Compound; System; Method; Remark; Activation barrier from the separately adsorbed reactants [eV]
Rh(CH2CHCH2)* + H* → Rh* + CH3CHCH2* on Rh(211); -; RPBE//rev-vdW-DF2; -; 0.55
reaction Ir(hfac)(CO)2* + O* → Ir(CO)2* + CF3C(O)2CHC(CF3)O* on Ir(211); hfac: hexafluoroacetylacetonate; rev-vdW-DF2; "this method missed its lab check; the path may rise further; only an estimate, as no saddle converged"; 1.79
reaction NH* + O* → OH* + N* on Si-terminated hexagonal MoSi2(10-11); -; optB88-vdW//rev-vdW-DF2; the same calculation in rev-vdW-DF2 missed its lab check; 0.94
reaction Mo(EtCp)* + O* → Mo* + cyclo[C(CH2CH3)(O)CHCHCHCH]* on Mo(110); -; r2SCAN+rVV10//rev-vdW-DF2; "the same calculation in rev-vdW-DF2 missed its lab check; a lower path, on which other bonds change too, may exist"; 2.86
formation of SiH3SiH2* and HCl* from Si2H6* and Cl* on the Si-terminated (011) facet of MnP-type RhSi (b < a < c setting); -; RPBE//rev-vdW-DF2; "a lower minimum lies just before the saddle; further bonds break past the saddle"; 1.23
reaction Ti(N(CH3)2)2Cl* + AlH(CH3)2Cl* → TiH(N(CH3)2)2Cl* + Al(CH3)2Cl* on Al-terminated Al3Ti(110); -; rev-vdW-DF2; "this method missed its lab check; only an estimate, as no saddle converged"; 0.40
the reaction NCHO* + O* → NCO* + OH* on Cu(111); -; RPBE//rev-vdW-DF2; -; 1.03
ScCp2Cl* + AlCl3* → ScCp2* + AlCl4* on the Al/Sc-terminated Al3Sc(111) surface; -; optB88-vdW//rev-vdW-DF2; "the same calculation in rev-vdW-DF2 missed its lab check; further bonds break past the saddle; the top lies below the separated reactants or products"; 0.46
Ru(OH)* + H* → Ru* + H2O* on Ru(10-11); -; rev-vdW-DF2; "this method missed its lab check; the saddle is only one stage's, and another may be higher; DFT didn't follow the whole path"; 1.42
the reaction TiNF2* + H* → TiNF* + HF* on N/Ti-terminated TiN(100); -; optB88-vdW//rev-vdW-DF2; "the same calculation in rev-vdW-DF2 missed its lab check; freeing the products takes more than this barrier; a reactant or product has no intact minimum"; 2.27
reaction Ni(EtCp)* + H* → Ni* + EtCpH* on Ni/Si-terminated NiSi(111); EtCpH: 1-ethylcyclopentadiene; optB88-vdW//rev-vdW-DF2; "the same calculation in rev-vdW-DF2 missed its lab check; the saddle is only one stage's, and another may be higher; DFT didn't follow the whole path"; 2.04
reaction Ni(Me-amd)* + O* → Ni(CH3NC(CH3)NCH2)* + OH* on Ni(111); Me-amd: N,N'-dimethylacetamidinate; rev-vdW-DF2; this method missed its lab check; 1.20